DFT results

- a-InGaZnO (In:Ga:Zn = 3:1:2), Ga atom (bonded to 4 O at 1.82 to 1.87 Å), non-defective cell, melt-quench realization 3: LAK on r²SCAN geometries (remark: such values missed their lab check; a learned potential made the glass) quadrupole coupling C_Q of ⁷¹Ga 13.7 MHz
- Ir lattice-matched in-plane to an Nb(110) substrate: r²SCAN+rVV10 lower principal misfit strain (positive if stretched) (against its own fcc (111)) -0.8 %, higher principal misfit strain (positive if stretched) (against its own fcc (111)) 21.5 %, biaxial misfit strain (positive if stretched) (against bcc (110) at the same volume per atom) 8.2 %